Simulation summary

According to HSE06, the (10$\bar{1}$0) surface plane of Nb$_2$Co$_3$Al intermetallic [P6$_3$/mmc] (12.6-Å-thick slab) has an E$_{vac}$ − E$_F$ of 4.29 eV.
At the r²SCAN+rVV10 level, a sheet of ZrTe2 [P63mc] (1 layer) (remark: doubtful) shows an E$_{vac}$ − E$_F$ of 4.94 eV.
At the rVV10 level, the (110) surface plane of MnAlSi (manganese aluminum silicide) [I4mm] (10.6-Å-thick slab) shows an E$_{vac}$ − E$_F$ of 4.51 eV.
According to LDA, the (101) surface plane of PtPd$_2$Al intermetallic [I4/mcm] (8.9-Å-thick slab) has an E$_{vac}$ − E$_F$ of 5.20 eV.
According to PBEsol, a sheet of Hf3SSe2Te3 [R3] (1 layer) (remark: doubtful) has an E$_{vac}$ − E$_F$ of 4.81 eV.
According to r2SCAN, the (110) surface of RuIr4 [I4/m] (17.1 Å film) has an E$_{vac}$ − E$_F$ of 4.98 eV.
At the optB88-vdW level, the (10$\bar{1}$0) surface plane of Y$_3$Sb$_2$S [P$\bar{3}$m1] (14.4-Å-thick slab) shows an E$_{vac}$ − E$_F$ of 3.16 eV.
At the r2SCAN level, the (001) surface plane of Au$_3$Sn$_2$Ge$_2$ (gold tin germanide) [C2/m] (12.5-Å-thick slab) shows an E$_{vac}$ − E$_F$ of 4.54 eV.
According to PBEsol, the (110) surface of In2GeSTe2 [I4mm] (8.9 Å film) (remark: doubtful: the cell's symmetry or starting geometry may have kept it from a lower structure) has an E$_{vac}$ − E$_F$ of 4.36 eV.
At the r²SCAN+D3(BJ) level, a two-dimensional (2D) nanosheet of BiTeSe$_4$ [P2/m] (2 monolayers) shows an E$_{vac}$ − E$_F$ of 5.83 eV.
At the r2SCAN level, the (110) surface plane of VCr$_2$Mn intermetallic [F$\bar{4}$3m] (4.0-Å-thick slab) (remark: doubtful: the cells may be in different spin or electronic states, so their differences needn't come from the stated change) shows an E$_{vac}$ − E$_F$ of 4.40 eV.
At the PBEsol level, the (001) surface plane of TiNbSi$_4$ (titanium niobium silicide) [C2/m] (21.5-Å-thick slab) shows an E$_{vac}$ − E$_F$ of 4.45 eV.
According to vdW-DF-C09, the (0001) surface plane of Mn$_2$Ga$_2$Sn intermetallic [P$\bar{3}$m1] (9.9-Å-thick slab) has an E$_{vac}$ − E$_F$ of 4.48 eV.
According to r2SCAN, the (11-20) surface of Cr2AlC [R3m] (4.2 Å film) (remark: doubtful) has an E$_{vac}$ − E$_F$ of 3.98 eV.
At the HSE06 level, the (0001) surface plane of hcp calcium (12.8-Å-thick slab) shows an E$_{vac}$ − E$_F$ of 3.15 eV. When Ca (Fm-3m) is measured, the work function is 2.8 eV (polycrystal).
According to HSE06, the (100) surface plane of Ni$_7$GaAs$_2$ (nickel gallium arsenide) [I4/mmm] (5.4-Å-thick slab) (remark: doubtful: the cells may differ in a second way, such as a distortion that only some of them made, so their differences needn't come from the stated change) has an E$_{vac}$ − E$_F$ of 4.49 eV.
At the HSE06 level, a (11$\bar{2}$0)-oriented film of In$_2$CoNiSb$_2$ (indium cobalt nickel antimonide) (~9 Å thick ({110} of the parent cubic lattice), outermost Co replaced by Cu) (remark: doubtful) shows an E$_{vac}$ − E$_F$ of 4.38 eV.
According to HSE06, the (11$\bar{2}$0) surface plane of La$_2$Au$_6$Al intermetallic [P$\bar{3}$m1] (9.4-Å-thick slab) has an E$_{vac}$ − E$_F$ of 4.11 eV.
According to PBEsol, the (10$\bar{1}$0) surface plane of LaAg$_2$Zn intermetallic [R$\bar{3}$m] (7.9-Å-thick slab) (remark: doubtful: the cells may differ in a second way, such as a distortion that only some of them made, so their differences needn't come from the stated change) has an E$_{vac}$ − E$_F$ of 3.41 eV.
At the r2SCAN level, the (001) surface of Pd2InSb [P21/c] (15.4 Å film) shows an E$_{vac}$ − E$_F$ of 4.43 eV.
At the r²SCAN+SOC level, the (101) surface plane of WNi$_3$Zn$_2$ intermetallic [P4/mmm] (7.7-Å-thick slab) shows an E$_{vac}$ − E$_F$ of 4.46 eV.
At the PBEsol level, the (100) surface plane of TaW$_4$ intermetallic [I4/m] (7.1-Å-thick slab) shows an E$_{vac}$ − E$_F$ of 4.51 eV.
At the r²SCAN+SOC level, the (100) surface of TiSiNbGe3 [C2] (8.6 Å film) shows an E$_{vac}$ − E$_F$ of 4.38 eV.
According to WC, the (11$\bar{2}$0) surface plane of Y$_2$TeS [R3m] (5.9-Å-thick slab) has an E$_{vac}$ − E$_F$ of 3.27 eV.
At the BEEF-vdW level, the (100) surface plane of CoPt$_3$ intermetallic [I4/mmm] (7.6-Å-thick slab) shows an E$_{vac}$ − E$_F$ of 5.50 eV.
At the r2SCAN level, the (110) surface plane of TaWGe$_2$Si$_2$ [P4/mmm] (6.9-Å-thick slab) shows an E$_{vac}$ − E$_F$ of 4.30 eV.
According to r²SCAN+rVV10, the (001) surface plane of Hf$_2$Sb (hafnium antimonide) [I4/mmm] (9.4-Å-thick slab) has an E$_{vac}$ − E$_F$ of 4.26 eV.
According to r²SCAN+D3(BJ), the (10$\bar{1}$0) surface plane of V$_2$Ru intermetallic [P$\bar{3}$m1] (10.7-Å-thick slab) has an E$_{vac}$ − E$_F$ of 3.92 eV.
At the SG4 level, the (10-10) surface of Mg3Y2Cu [P63/mmc] (15.2 Å film) shows an E$_{vac}$ − E$_F$ of 3.26 eV.
According to LDA, a (0001)-oriented film of Mn$_3$Fe intermetallic (t$_{film}$ ≈ 12 Å, surface ∥ parent {0001}_hex, Sn replacing the outermost Fe) has an E$_{vac}$ − E$_F$ of 4.49 eV.
At the r²SCAN+SOC level, the (110) surface of Cr3Si4 [I4/mmm] (4.3 Å film) shows an E$_{vac}$ − E$_F$ of 4.52 eV.
At the r2SCAN level, the (100) surface plane of NbIr$_2$Cu intermetallic [I4/mmm] (5.9-Å-thick slab) shows an E$_{vac}$ − E$_F$ of 4.70 eV.